First-principles data

HSE06 predicts that H1 Hf1 N1 O1 (space group Pnma) has a computed least direct gap of 4.47 eV.
r2SCAN+D4 predicts that I3 Nb1 Se1 (space group C2/c) has an energy to give off solid I of 0.16 eV per I atom.
r2SCAN+U gives cubic double perovskite Ba2MgWO6 a computed band gap of 3.4 eV.
r2SCAN gives Br3 Cd1 Rb1 (space group I4/mcm) a magnetic moment of 0.0 μB per atom.
PBE gives Ir7 Si6 Ta4 (space group Im-3m) a formation energy of -0.5 eV per atom.
r2SCAN gives B2 Mg1 Ni3 (space group P6_222) a magnetic moment of 0.0 μB per atom.
Experiment gives LuCu3Se3 (trigonal, Cu2Gd2/3Se2 type) a density of 7.33 g/cm³ (X-ray). r2SCAN gives LuCu3Se3 (space group R-3) a density of 7.43 g/cm³, an energy above competing phases of 29 meV/atom and a cohesive energy of 4.19 eV/atom.
r2SCAN gives Be2 Ni4 Ti1 V1 (space group P4/mmm) a volume of 11 Å³ per atom.
PBE predicts that Ge1 Nd1 Ti1 (space group P4/nmm) has a formation energy of -0.6 eV per atom.
When Ba1 Mg1 Si1 (anti-PbFCl type, P4/nmm) is measured, the density is 3.81 g/cm³ (directly measured density). r2SCAN predicts that Ba1 Mg1 Si1 (space group I4_1md) has a density of 3.44 g/cm³, an energy above competing phases of 161 meV/atom and a cohesive energy of 3.12 eV/atom.
r2SCAN+rVV10 gives Br4 Tl2 Zn1 (space group P2_1/m) a volume of 32 Å³ per atom.
r2SCANh gives N2 O1 Ti2 (space group Ibca) a computed band gap of 1.7 eV.
PBE predicts that Lu1 Rh1 (space group Pm-3m) has a shear modulus of 47.2 GPa and a Young's modulus of 125 GPa.
HSE06 gives Dion–Jacobson layered perovskite RbLaNb2O7 (space group P4/mmm) a computed least direct gap of 3.34 eV.
r2SCAN gives Cr1 In2 S4 (space group I4_1/amd) a largest atomic moment of 3.33 μB, a magnetisation of 0.00 T, a size of the spin polarisation at Fermi level of 0.0 % and a lead of parallel spins over the best other order of -11 meV per magnetic atom.
r2SCAN+U predicts that Fe4 Li2 O7 (space group P2_1) has a density of 3.59 g/cm³ and an energy above competing phases of 86 meV/atom.